Calculated properties

Task: estimate the SevenNet-l3i5 (machine-learned potential) result for Be5Hf (space group P6/mmm).
Answer: formation energy -0.27 eV/atom

Q: What does PBEsol+SOC give for Co5Ga (space group Cmmm)?
A: The DOS within ~0.2 eV of E_F is 1.328 states/eV per atom, the maximum local spin moment is 1.417 μB and the magnitude of the largest atomic orbital magnetic moment is 0.110 μB.

Q: What does r2SCAN meta-GGA give for Ir2As2TeSe (space group P2_1) (remark: doubtful)?
A: The conduction-band effective mass is 0.92 m_0.

Task: estimate the HISS+SOC result for PdAu2Sn4 (space group R-3m).
Answer: DOS within ~0.2 eV of E_F 0.341 states/eV per atom

Q: What does r2SCAN meta-GGA give for SrAgGaN (space group P4/nmm) (in the SrCuGaN lattice)?
A: The phonon-limited basal-plane resistivity at 300 K is 14.95 μΩ cm, the ρ_ph(300 K) along c is 107.4 μΩ cm, the electron-phonon interaction constant lambda is 0.369 and the 300 K electron mean free path is 13.05 nm.

Task: estimate the WC result for CrFeB2 (space group Amm2).
Answer: magnetic moment per atom 0.53 μB/atom

Task: estimate the mBEEF result for CsRb2BiF6 (space group R3).
Answer: formation energy -2.84 eV/atom

Task: estimate the r2SCAN meta-GGA result for Al2Ga3Sb2As3 (space group Cm).
Answer: calculated density 4.829 g/cc, mean NN distance 2.495 Å, a-axis length 13.75 Å, unit-cell parameter b 4.148 Å, lattice parameter c 10.14 Å and conventional unit cell angle β 119.6 deg

Q: What does PBEsol+DMFT give for Ti3Ru (space group Immm)?
A: The calculated VBM–CBM gap is 0.00 eV.

Task: estimate the GGA-PBEsol result for YCuAl5 (space group P4/mmm).
Answer: electrical resistivity at 300 K 13.3 μΩ cm

Task: estimate the PET-MAD-S 1.6 (machine-learned potential) result for ordered Mg0.5Zn0.5Se (space group R-3m).
Answer: bulk modulus B 71 GPa

Q: What does DD-r2SCANH give for Ba2AlO3Br (space group P4/nmm)?
A: The calculated VBM–CBM gap is 5.89 eV.